## fourth transition state in the aqueous cleavage of the Si-N bond of SiF3-N(SiH3)2 (a cluster model of silicon nitride) by HF with acetic acid, 3 further explicit waters, etchant at 1 mol/L, its parts already together, associative path; at this point: H transfer
B3LYP-D4/C-PCM results
Si–N distance to the leaving group: 2.003 Å
magnitude of the unstable-mode frequency: 444 cm^-1

## transition state of the second step of aqueous silicon–nitrogen bond cleavage by NH2O⁻ in the silicon nitride model compound Si(NH2)2F–NHSiH3, 3 further explicit waters, etchant at 1 mol/L, associative path; at this point: H transfer
B3LYP-D4/C-PCM results
Si–N distance to the leaving group: 1.746 Å
magnitude of the unstable-mode frequency: 704 cm^-1

## third intermediate in the aqueous cleavage of the Si-N bond of Si(NH2)F2-NH2 (a cluster model of silicon nitride) by HF, 3 further explicit waters, etchant at 1 mol/L, associative path; at this point: adduct
B3LYP-D4/C-PCM results
Si–N distance to the leaving group: 1.926 Å
interatomic distance between Si and O in the new bond: 1.617 Å
angle between the newly formed bond and the leaving-group bond: 90 degrees

## the sixth transition state in the aqueous cleavage of the Si-N bond of Si(NH2)3-NHSi(OH)3 (a cluster model of silicon nitride) by acid hydrolysis with H3O⁺, 3 further explicit waters, etchant at 1 mol/L, associative path; at this point: Si-N breaks
B3LYP-D4/C-PCM results
Si–N distance to the leaving group: 2.652 Å
magnitude of the unstable-mode frequency: 101 cm^-1

## third transition state in the aqueous cleavage of the Si-N bond of Si(NH2)F2-NHSiH3 (a cluster model of silicon nitride) by water, 3 further explicit waters, in pure water, associative path; at this point: 2 H transfers
B3LYP-D4/C-PCM results
Si–N distance to the leaving group: 1.729 Å
magnitude of the unstable-mode frequency: 723 cm^-1

## the second intermediate in the aqueous cleavage of the Si-N bond of Si(NH2)3-NHSiH3 (a cluster model of silicon nitride) by OH⁻, 3 further explicit waters, etchant at 1 mol/L, associative path; at this point: adduct
B3LYP-D4/C-PCM results
Si–N distance to the leaving group: 2.163 Å
interatomic distance between Si and O in the new bond: 1.743 Å
angle between the newly formed bond and the leaving-group bond: 179 degrees

## second reaction intermediate for Si–N bond cleavage by H3PO4 in the silicon nitride cluster model Si(OH)F2-NHSiH3 in aqueous solution, 3 further explicit waters, etchant at 1 mol/L, associative path; at this point: adduct
B3LYP-D4/C-PCM results
Si–N distance to the leaving group: 1.938 Å

## intermediate of the gas-phase reaction Si(CH3)2(N(CH3)2)2 + Si(NH2)4 → Si(CH3)2(NH2)(N(CH3)2) + Si(NH2)3(N(CH3)2), singlet, with both the old and the new bonds; second reactant: a molecular model of an amino group; surface modeled: silicon nitride
ωB97X-D3(BJ) results
scissile Si–N bond distance: 1.92 Å
Si···N separation for the shorter bond made in the reaction: 1.94 Å
MBO of the shorter Si–N bond formed by the reaction: 0.65
internuclear distance R(Si–N) for the longer bond formed on going from reactants to products: 2.10 Å
Mayer BO of the longer Si-N bond created by the reaction: 0.57

## second intermediate in the aqueous cleavage of the Si-N bond of Si(OH)3-N(SiH3)2 (a cluster model of silicon nitride) by F⁻ with NH4⁺, 3 further explicit waters, etchant at 1 mol/L, its parts already together, associative path; at this point: adduct
B3LYP-D4/C-PCM results
Si–N distance to the leaving group: 2.021 Å
interatomic distance between Si and F in the new bond: 1.704 Å
angle between the newly formed bond and the leaving-group bond: 178 degrees

## the fifth intermediate in the aqueous cleavage of the Si-N bond of Si(NHSiH3)2(OH)-NHSiH3 (a cluster model of silicon nitride) by water (helped by H3PO4), 3 further explicit waters, etchant at 1 mol/L, associative path; at this point: adduct
B3LYP-D4/C-PCM results
Si–N distance to the leaving group: 1.998 Å

## the third transition state in the aqueous cleavage of the Si-N bond of Si(NH2)F2-NH2 (a cluster model of silicon nitride) by H3PO4, 3 further explicit waters, etchant at 1 mol/L, associative path; at this point: H transfer
B3LYP-D4/C-PCM results
Si–N distance to the leaving group: 1.951 Å
magnitude of the unstable-mode frequency: 888 cm^-1

## the second intermediate in the aqueous cleavage of the Si-N bond of Si(CH3)(NH2)2-NHSiH3 (a cluster model of SiCN) by water, 3 further explicit waters, in pure water, associative path; at this point: adduct
B3LYP-D4/C-PCM results
Si–N distance to the leaving group: 2.068 Å
interatomic distance between Si and O in the new bond: 1.659 Å
angle between the newly formed bond and the leaving-group bond: 88 degrees

## TS2 structure for aqueous-phase Si–N scission of Si(OH)3-NHCH3 (a molecular model of SiCN) by the OH⁻ anion, 3 further explicit waters, etchant at 1 mol/L, associative path; at this point: H transfer
B3LYP-D4/C-PCM results
Si–N distance to the leaving group: 1.882 Å
magnitude of the unstable-mode frequency: 824 cm^-1

## the third transition state in the aqueous cleavage of the Si-N bond of Si(NH2)2(OH)-NHSiH3 (a cluster model of silicon nitride) by NH3, 3 further explicit waters, etchant at 1 mol/L, associative path; at this point: H transfer
B3LYP-D4/C-PCM results
Si–N distance to the leaving group: 2.029 Å
magnitude of the unstable-mode frequency: 809 cm^-1

## TS3 (Si–N bond cleavage by H2SO4, Si nitride model cluster Si(NH2)3-N(SiH3)2, aqueous phase), 3 further explicit waters, etchant at 1 mol/L, its parts already together, associative path; at this point: H transfer
B3LYP-D4/C-PCM results
Si–N distance to the leaving group: 1.744 Å
magnitude of the unstable-mode frequency: 870 cm^-1

## third transition state in the aqueous cleavage of the Si-N bond of SiF3-NH2 (a cluster model of silicon nitride) by HF with H3O⁺, 3 further explicit waters, etchant at 1 mol/L, its parts already together, associative path; at this point: Si-N breaks and 2 H transfers
B3LYP-D4/C-PCM results
Si–N distance to the leaving group: 2.821 Å
magnitude of the unstable-mode frequency: 146 cm^-1

## third transition state in the aqueous cleavage of the Si-N bond of Si(NH2)3-NHCH3 (a cluster model of SiCN) by water (helped by H3PO4), 3 further explicit waters, etchant at 1 mol/L, associative path; at this point: Si-N breaks
B3LYP-D4/C-PCM results
Si–N distance to the leaving group: 2.885 Å
magnitude of the unstable-mode frequency: 69 cm^-1

## the fifth transition state in the aqueous cleavage of the Si-N bond of Si(CH3)(NH2)2-NHSiH3 (a cluster model of SiCN) by H3PO4, 3 further explicit waters, etchant at 1 mol/L, associative path; at this point: Si-N breaks
B3LYP-D4/C-PCM results
Si–N distance to the leaving group: 2.932 Å
magnitude of the unstable-mode frequency: 56 cm^-1

## fifth transition state in the aqueous cleavage of the Si-N bond of SiH2(NH2)-NHSiH3 (a cluster model of hydrogen-rich nitride or polysilazane) by water (helped by H3PO4), 3 further explicit waters, etchant at 1 mol/L, associative path; at this point: Si-O breaks
B3LYP-D4/C-PCM results
Si–N distance to the leaving group: 1.994 Å
magnitude of the unstable-mode frequency: 94 cm^-1

## second transition state in the aqueous cleavage of the Si-N bond of Si(OH)3-NHSi(OH)3 (a cluster model of silicon nitride) by acid hydrolysis with H3O⁺, 3 further explicit waters, etchant at 1 mol/L, associative path; at this point: Si-N breaks and H transfer
B3LYP-D4/C-PCM results
Si–N distance to the leaving group: 2.092 Å
magnitude of the unstable-mode frequency: 462 cm^-1

## transition state 1 of the Si(CH2SiH3)(OH)2-NHSiH3 + HF2⁻ reaction in water (Si–N scission, cluster model of SiCN), 3 further explicit waters, etchant at 1 mol/L, associative path; at this point: Si-F forms
B3LYP-D4/C-PCM results
Si–N distance to the leaving group: 1.892 Å
magnitude of the unstable-mode frequency: 159 cm^-1
Si-F distance (forming bond): 2.430 Å
angle of the bond being formed to the leaving-group bond: 166 degrees

## second transition state in the aqueous cleavage of the Si-N bond of SiF3-N(SiH3)2 (a cluster model of silicon nitride) by water (helped by NH4⁺), 3 further explicit waters, etchant at 1 mol/L, associative path; at this point: H transfer
B3LYP-D4/C-PCM results
Si–N distance to the leaving group: 1.735 Å
magnitude of the unstable-mode frequency: 473 cm^-1

## third intermediate in the aqueous cleavage of the Si-N bond of Si(NH2)3-NH2 (a cluster model of silicon nitride) by HF with H3O⁺, 3 further explicit waters, etchant at 1 mol/L, its parts already together, associative path; at this point: adduct
B3LYP-D4/C-PCM results
Si–N distance to the leaving group: 1.869 Å
interatomic distance between Si and O in the new bond: 1.633 Å
angle between the newly formed bond and the leaving-group bond: 112 degrees

## intermediate in the aqueous cleavage of the Si-N bond of Si(NHSiH3)3-NH2 (a cluster model of silicon nitride) by water (helped by F⁻), 3 further explicit waters, etchant at 1 mol/L, associative path; at this point: adduct
B3LYP-D4/C-PCM results
Si–N distance to the leaving group: 2.153 Å
interatomic distance between Si and O in the new bond: 1.680 Å
angle between the newly formed bond and the leaving-group bond: 85 degrees

## third transition state in the aqueous cleavage of the Si-N bond of SiH2(NH2)-NHSiH3 (a cluster model of hydrogen-rich nitride or polysilazane) by HF2⁻, 3 further explicit waters, etchant at 1 mol/L, associative path; at this point: H transfer
B3LYP-D4/C-PCM results
Si–N distance to the leaving group: 1.934 Å
magnitude of the unstable-mode frequency: 1057 cm^-1

## second transition state in the aqueous cleavage of the Si-N bond of SiH2(NH2)-NHSiH3 (a cluster model of hydrogen-rich nitride or polysilazane) by HF2⁻, 3 further explicit waters, etchant at 1 mol/L, associative path; at this point: Si-F forms
B3LYP-D4/C-PCM results
Si–N distance to the leaving group: 1.763 Å
magnitude of the unstable-mode frequency: 93 cm^-1
Si-F distance (forming bond): 2.437 Å
angle of the bond being formed to the leaving-group bond: 172 degrees

## transition state of the second step of aqueous silicon–nitrogen bond cleavage by H2PO4⁻ in the silicon nitride model compound Si(NHSiH3)2F–NHSiH3, 3 further explicit waters, etchant at 1 mol/L, associative path; at this point: H transfer
B3LYP-D4/C-PCM results
Si–N distance to the leaving group: 1.814 Å
magnitude of the unstable-mode frequency: 526 cm^-1

## fifth intermediate in the aqueous cleavage of the Si-N bond of Si(NH2)3-N(SiH3)2 (a cluster model of silicon nitride) by H2SO4, 3 further explicit waters, etchant at 1 mol/L, its parts already together, associative path; at this point: adduct
B3LYP-D4/C-PCM results
Si–N distance to the leaving group: 2.023 Å

## second transition state in the aqueous cleavage of the Si-N bond of Si(NHSiH3)3-NH2 (a cluster model of silicon nitride) by F⁻ with NH4⁺, 3 further explicit waters, etchant at 1 mol/L, its parts already together, associative path; at this point: Si-N breaks
B3LYP-D4/C-PCM results
Si–N distance to the leaving group: 2.759 Å
magnitude of the unstable-mode frequency: 77 cm^-1

## the fifth transition state in the aqueous cleavage of the Si-N bond of Si(NH2)3-NHSi(CH3)3 (a cluster model of SiCN) by water (helped by H3PO4), 3 further explicit waters, etchant at 1 mol/L, associative path; at this point: H transfer
B3LYP-D4/C-PCM results
remark: the vibrations don't confirm a saddle
Si–N distance to the leaving group: 1.746 Å
magnitude of the unstable-mode frequency: 24 cm^-1

## the first transition state in the aqueous cleavage of the Si-N bond of Si(OH)2-NH in the ring Si(OH)2NH(SiH2NH)3 (a cluster model of silicon nitride) by F⁻, 3 further explicit waters, etchant at 1 mol/L, associative path; at this point: Si-F forms
B3LYP-D4/C-PCM results
Si–N distance to the leaving group: 1.734 Å
magnitude of the unstable-mode frequency: 51 cm^-1
Si-F distance (forming bond): 2.344 Å
angle of the bond being formed to the leaving-group bond: 77 degrees

## first intermediate in the aqueous cleavage of the Si-N bond of Si(OH)3-NHSiF3 (a cluster model of silicon nitride) by HF with H3O⁺, 3 further explicit waters, etchant at 1 mol/L, its parts already together, associative path; at this point: adduct
B3LYP-D4/C-PCM results
Si–N distance to the leaving group: 1.746 Å
interatomic distance between Si and F in the new bond: 1.715 Å
angle between the newly formed bond and the leaving-group bond: 91 degrees